First-principles data

TaNbN2 (P-6m2) by DFT-LDA (remark: doubtful) => density of states N(E) averaged over approximately EF ± 0.2 eV 0.086 states/eV per atom
trigonal CaAl2Si2 (P-3m1, trigonal), (0001)-plane biaxial strain: +3% by DFT (PBE) => density of states N(E) averaged over approximately EF ± 0.2 eV 0.175 states/eV per atom, E(ε) − E(0) 17.22 meV atom⁻¹, mean in-plane stress (negative in compression) 4.135 GPa